Computed values

| formula | system | functional | Hf–O separation at the saddle point for the bond that breaks [angstrom] | lower limit on the imaginary-mode wavenumber at the TS [cm^-1] |
|---|---|---|---|---|
| Ru(0001) (clean surface) | reaction HfCp(OMe)3 → Hf(C5H5)(OMe)2* + OMe* (HfCp(OMe)3 = (cyclopentadienyl)trimethoxohafnium), 1.01 nm² surface unit cell | r2SCAN+rVV10 | 3.42 | 108 |